Simulation summary

r²SCAN gives NiAgAl$_{4}$ (space group P4/mmm) a DOS within ~0.2 eV of E$_{F}$ of 0.347 states/eV per atom.
r²SCAN predicts that ZnTiH$_{6}$ (space group Fm$\bar{3}$m) (remark: doubtful: the cell is unstable against strain in DFT) has a longitudinal acoustic velocity (polycrystalline average) of 6.290 km s⁻¹, an aggregate shear-wave velocity V$_{S}$ of 3.287 km s⁻¹ and a Θ$_{D}$ (elastic) of 489.6 K.
PBEsol gives C$_{6}$H$_{18}$Br$_{2}$N$_{2}$Pd (space group C2/m) (same cell size and shape as C$_{6}$H$_{18}$Cl$_{2}$N$_{2}$Pd) a computed min. direct gap of 1.867 eV.
r²SCAN gives BaCuAg$_{2}$In (space group I4mm) (uniaxial strain ∥ [001]: -1.5%) a DOS within ~0.2 eV of E$_{F}$ of 0.414 states/eV per atom, an E(ε) − E(0) of 0.670 meV/atom and a σ (uniaxial, tension positive) of -0.643 GPa.
SOGGA11-X gives CCl$_{2}$F$_{3}$I (space group Cmce) (uniaxial strain ∥ [001]: +1.2%) a computed E$_{gap}$ of 5.29 eV.
rev-vdW-DF2 predicts that InGa$_{3}$Te$_{2}$Se$_{2}$ (space group Cm) (uniaxial strain ∥ [010]: -3%, transverse dimensions constant) has an E(ε) − E(0) of 6.200 meV/atom and a σ (uniaxial, tension positive) of -2.260 GPa.
SevenNet-0 (machine-learned potential) gives Ti$_{5}$PbSi$_{2}$ (space group I4/mcm) a G$_{Hill}$ of 38.26 GPa, an isotropic Young's modulus in the Voigt–Reuss–Hill (VRH) scheme of 101.4 GPa, a stiffness matrix element C11 of 181.0 GPa, a stiffness matrix element C12 of 63.14 GPa, a stiffness matrix element C13 of 75.02 GPa and a stiffness matrix element C33 of 107.8 GPa.
Experimentally, ZnTe (zinc blende, F-43m) has a hole mass of 0.6 m_e (single value). r²SCAN predicts that wurtzite ZnTe (space group P6$_{3}$mc) has an orientationally averaged effective hole mass (harmonic average) of 0.282 m_e.
r²SCAN predicts that Sr4Pd3Au5Sn2Ge6 (space group Fmm2) has a DOS within ~0.4 eV of E$_{F}$ of 0.410 states/eV per atom.
LDA gives TaCo6Ti5 (space group Cmmm) (at 10 GPa) a DOS within ~0.4 eV of E$_{F}$ of 1.273 states/eV per atom and a maximum local spin moment of 0.006 μ_B.
PBEsol predicts that BaMn2O8 (space group P-3m1) (remark: doubtful: it includes the strain energy of another functional's geometry) has a ΔH$_{f}$ of -1.61 eV atom⁻¹.
r²SCAN gives Sr$_{2}$ZnAsSb (space group Cmc2$_{1}$) a computed min. direct gap of 1.102 eV.
r2SCAN+rVV10 gives Sr$_{2}$NiO$_{3}$Br (space group P4/nmm) a DOS within ~0.4 eV of E$_{F}$ of 0.260 states/eV per atom, a near-E$_{F}$ spin polarization of 54.96 % and a maximum local spin moment of 0.931 μ_B.
PET-OMat-S (machine-learned potential) predicts that Gd2MoO2 (space group I4/mmm) has a mean atomic volume of 21.9 Å^3/atom.
TM predicts that Zr$_{3}$S$_{2}$Se$_{2}$Te$_{2}$ (space group P$\bar{3}$m1) (P$\bar{3}$m1 ordered phase, 17% dissimilar pairs) (remark: doubtful: it includes the strain energy of another functional's geometry) has a ΔE relative to the P3m1 ordered structure (33% unlike pairs) of 1.565 meV/atom.
optB88-vdW predicts that MgLaAgSi2 (space group I-4m2) has a mean atomic volume of 20.9 Å^3/atom.